Simulation summary

We ran HSE06 on a neutral Ga vacancy in Ta4Ga2N (Pbam) (28-atom cell) and found that its average DOS within approximately ±0.4 eV of the Fermi level is 0.328 states/eV per atom.
We ran PET-OMat-S (machine-learned potential) on Ca2PtAs2 (C2/m) and found that its Voigt–Reuss–Hill shear modulus is 30.21 GPa, its Hill-averaged Young's modulus is 77.59 GPa, its Poisson's ratio (Voigt–Reuss–Hill average) is 0.284, its longitudinal sound velocity vl (polycrystalline) is 4.045 km s⁻¹, its aggregate shear-wave velocity VS is 2.221 km s⁻¹ and its ΘD (elastic) is 259.0 K.
We ran PBEsol+D3(BJ) on the (11-20) surface plane of trigonal TlPbCsBr6 (P312, trigonal) (7.5 Å thick) and found that its CBM depth below vacuum is 4.73 eV.
When niobium-site vanadium (next to 2 Au and 12 Nb) in tetragonal Au2Nb3 (I4/mmm, tetragonal) (sublattice concentration 1/15) is calculated with r²SCAN, the energy of substitution is 0.32 eV.
We ran optB88-vdW on a neutral Ir vacancy in Y3Ir2Pd (Cmmm) (24-atom cell) and found that its average DOS within approximately ±0.4 eV of the Fermi level is 0.508 states/eV per atom.
We ran SCAN+rVV10 on neutral Li_i in monoclinic Zn4CdSe4Te (Cm, monoclinic) (30-atom cell, chemical potentials of the pure elements) (remark: doubtful: it includes the strain energy of another functional's geometry) and found that its formation enthalpy is 0.05 eV.
We ran r²SCAN on the (110) surface plane of monoclinic Sn3Se4 (C2/m, monoclinic) (3.8 Å thick) and found that its surface energy σ is 0.31 J m-2.
When the (001) surface of GdPd2Si (Pnma) (8.3 Å film) is calculated with GGA-PBEsol, the surface energy σ is 1.57 J m-2.
When triclinic AlCdCl4 (P-1, triclinic) is calculated with sX-LDA, the calculated smallest direct gap is 3.528 eV.
We ran MACE-MPA-0 (machine-learned potential) on trigonal Ru2MgCaO6 (P312, trigonal) (remark: not the ground state) and found that its volume is 12.5 Å3/atom.
When the (001) surface plane of orthorhombic CoLaO3 (Pnma, orthorhombic) (5.4 Å thick) is calculated with HISS, the calculated smallest direct gap is 3.616 eV. Experimentally, bulk CoLaO3 (R-3c) has a band gap of 0.3 eV.
We ran GGA-PBEsol on the (10-10) surface of MoPd5 (P-62m) (16.5 Å film) and found that its surface energy σ is 2.04 J m-2.
We ran GGA-PBEsol on the (11-20) surface plane of trigonal SrBaLi2Sb2 (P-3m1, trigonal) (7.2 Å thick) and found that its CBM depth below vacuum is 2.86 eV.
We ran r2SCAN+rVV10 on a 2D slab of monoclinic Mo2WS3Te3 (Cm, monoclinic) (2 ML) (remark: doubtful) and found that its vacuum work function is 5.97 eV.
When the (001) surface plane of pyrite-type SiN2 (8.9 Å thick) is calculated with GGA-PBEsol, the surface energy σ is 2.53 J m-2.
When tetragonal ZnHg2STe2 (I-4m2, tetragonal) is calculated with r2SCAN+D3(BJ)-ATM (remark: doubtful: the gap is so narrow that the bands may be crossed or inverted), the calculated energy band gap is 0.12 eV.